We ran r2SCAN+rVV10 on monoclinic (P21/c) ZrO2 with La on 6.25% of the cation sites and W on 3.12% of the cation sites (stress-free, one quasi-random Zr29La2WO64 cell) and found that its effective CN of La is 6.7, its average length of bonds to La is 2.359 Å, its effective CN of Zr is 6.7, its average length of bonds to Zr is 2.145 Å, its effective CN of W is 5.9 and its average length of bonds to W is 1.957 Å. We ran rev-vdW-DF2 on the elementary step cyclo[CH(O)CH2CH2CHCHCH]* → 1,3-CHD* + O* over Ru(10-15) (chd: 1,3-cyclohexadiene) and found that its O-C separation at the saddle point for the dissociating bond is 1.86 Å, its rigid-slab imaginary frequency at the first-order saddle point, given as a positive number is 410 cm-1, its net Bader charge of the adsorbate at the transition state is -0.80 e and its E_ZPE(TS) − E_ZPE(IS) is -0.06 eV. When dissociative electron attachment to gas-phase Ti(GeH3)Cl3 yielding Ti(GeH3)Cl2⁻ + Cl is calculated with PBE0-D3(BJ)//ωB97X-D3(BJ) (remark: not checked against measurements), the reaction threshold energy from thermochemistry at 0 K is 1.88 eV. When an In atom (neighbours O at 2.04, 2.14, 2.23 and 2.31 Å; H at 1.86 Å; nearest metal In at 3.13 Å; 1.86 Å from the defect) at an O vacancy holding two H (charge 0; as two H on metals; the missing O was bonded to 3 In and 1 Zn; nearest metals In at 2.0 Å, In at 2.2 Å, In at 2.3 Å, Zn at 3.1 Å and Ga at 3.6 Å) in amorphous oxide with a metal composition of In:Ga:Zn = 2:1:1 is calculated with r2SCAN (remark: such values missed their lab check, which had only other elements; a learned potential made the glass), the C_Q(¹¹⁵In) is -334 MHz and the electric-field-gradient (EFG) asymmetry η is 0.28. We ran r2SCAN ΔSCF on a Ga atom (with a share of the trapped electrons; neighbours O at 1.83, 1.92 and 2.01 Å; nearest metal Ga at 2.55 Å; 2.94 Å from the defect) at interstitial H (charge -1; as a hydroxyl; nearest metals Ga at 2.5 Å, Ga at 2.6 Å, Ga at 2.9 Å, Ga at 3.0 Å and Zn at 3.2 Å) in amorphous oxide with a metal composition of In:Ga:Zn = 1:2:1 (remark: not checked against measurements; a learned potential made the glass; metals trap two of the electrons, and in HSE06 such forms are almost never as stable as charge +1; without the cell's charged background, about 0.2 eV higher per unit of positive charge) and found that its Ga 2p core-level binding energy shift relative to the Ga average in the defect-free film is -0.46 eV. When the reaction APTES → C9H22NO3Si* + H* (by N-H scission, opening one of the surface's Si-O bonds; APTES = (3-aminopropyl)triethoxysilane) on methylated amorphous SiO2 (a model of SiOCH), with 2.8 Si-CH3 and 1.4 OH per nm² (1.45 nm² cell) is calculated with r2SCAN+rVV10 (remark: one patch of a glass that a learned potential made; the slab may have a lower form), the r(H–O) for the bond formed, product structure is 0.98 Å and the r(N–Si) for the bond formed, product structure is 1.69 Å. When an O atom (bonded to 2 In and 2 Zn; 3.97 Å from the defect) at interstitial H (charge -1; as H on metal; nearest metals Zn at 1.6 Å, In at 2.1 Å, In at 3.1 Å, In at 3.6 Å and Zn at 3.6 Å) in amorphous oxide of In and Zn in the atomic ratio 2:1 is calculated with r2SCAN (remark: not checked against measurements; a learned potential made the glass; usually not the lowest form at this charge; without the cell's charged background, about 0.2 eV higher per unit of positive charge; with the core hole its sign may differ), the initial-state O 1s core-level binding energy shift relative to the O average in the defect-free film is 0.01 eV and the O 1s binding energy shift in the initial-state approximation, relative to the same atom without the defect is -0.03 eV. When the aqueous cleavage of the Al-F bond of AlF2(H2O)3-F by F⁻ (3 added explicit waters, c(etchant) = 1 mol/L, via initial addition of the new group to the metal) is calculated with LC-ωPBE-D3(BJ)/SMD//B3LYP-D4 (remark: this method missed its lab check; the change with temperature is unreliable; ωB97M-V's barriers on metals are below measured ones), the per-bond log10 TST rate (rate in s⁻¹) for 1 M etchant at T = 80 °C is 6.5.